Computed values

Mg5HgSe3Te3 (#156) / r²SCAN (remark: doubtful: it includes the strain energy of another functional's geometry) / formation energy -1.05 eV per atom
Lu4GeAsSe2 (#10) / HSE (remark: doubtful: it includes the strain energy of another functional's geometry) / formation energy -1.64 eV per atom
SnSi5CGe5 (#156) / r²SCAN / formation energy 0.26 eV per atom
TlPbGeO3F (P-6m2) / r²SCAN / formation energy -1.40 eV per atom
ScNbMn2 (#123) / GGA-PBEsol / formation energy -0.03 eV per atom
Pd2AuCuSn4 (P312) / LDA (remark: doubtful: it includes the strain energy of another functional's geometry) / formation energy -0.28 eV per atom
BaCaSbBr (#166) / r²SCAN / formation energy -1.80 eV per atom
La2SbTe (Cmme) / r²SCAN / formation energy -1.73 eV per atom
Pb2TiTaO6 (#123) / GGA-PBEsol / formation energy -2.31 eV per atom
LaPt2P (Cmmm) / GGA-PBEsol / formation energy -1.11 eV per atom
VPtPdCu (F-43m) / r²SCAN+rVV10 / formation energy -0.24 eV per atom
Bi5SiS4 (#87) / HSE / formation energy 0.02 eV per atom
NbCo4Ge5 (#123) / GGA-PBEsol / formation energy -0.12 eV per atom
Al8N7As (#42) / PBEsol+D3 (remark: doubtful: it includes the strain energy of another functional's geometry) / formation energy -1.19 eV per atom
MoPdPt (#65) / BEEF-vdW / formation energy -0.19 eV per atom
C5H8NO3PTe (#14) / r²SCAN+D3(BJ) / formation energy -0.53 eV per atom
CsGeBiI6 (P-31m) / MACE-MPA-0 (machine-learned potential) / formation energy -0.80 eV per atom
In2B4PSb5 (#8) / r²SCAN / formation energy 0.29 eV per atom
Mg2Ge2S3Se (#12) / LDA (remark: doubtful: it includes the strain energy of another functional's geometry) / formation energy -1.01 eV per atom
Mg4Ta2Pd3Pt3 (P4/mmm) / HSE / formation energy -0.78 eV per atom
SrGe2P2 (#166) / HSE (remark: doubtful: it includes the strain energy of another functional's geometry) / formation energy -0.41 eV per atom
Ag3NbS3Te (#160) / rSCAN (remark: doubtful: it includes the strain energy of another functional's geometry) / formation energy -0.52 eV per atom
Mo4SiC2P (#187) / rVV10 / formation energy -0.09 eV per atom
Y3Ga2SnGe (#8) / GGA-PBEsol / formation energy -0.78 eV per atom
La3Mg4Y (P4/mmm) / r²SCAN / formation energy -0.13 eV per atom
Ag2AuAl (#123) / PET-OMAD-S (machine-learned potential) / formation energy -0.08 eV per atom
Ti3Pt2NiSi3 (Cm) / revTPSS (remark: doubtful: it includes the strain energy of another functional's geometry) / formation energy -0.84 eV per atom
ZrN (#194) / LDA (remark: doubtful: it includes the strain energy of another functional's geometry) / formation energy -2.26 eV per atom [lab value: ZrN (B1, Fm-3m): formation enthalpy = -368.4 kJ/mol]
HfZrTi2O8 (P422) / TM (remark: doubtful: it includes the strain energy of another functional's geometry) / formation energy -3.34 eV per atom
PtZrTiSe6 (Cm) / r²SCAN+rVV10 / formation energy -1.07 eV per atom
Nb3SnC (#63) / PET-OMat-S (machine-learned potential) / formation energy -0.38 eV per atom
TiNb2Mn3 (#123) / vdW-DF (remark: doubtful: it includes the strain energy of another functional's geometry) / formation energy -0.18 eV per atom